With TASK, we obtain for GaIn4Sb5 in R-3m, rhombohedral an average DOS within approximately ±0.2 eV of the Fermi level of 0.534 states/eV per atom.